DFT results

Q: What does r²SCAN give for mercury replacing thallium in NbTl₃S₄ in I4̄3m (8.33% Hg)?
A: The net spin magnetization integrated over the cell is 1 Bohr magnetons and the maximum atom-resolved spin moment is 0.335 Bohr magnetons.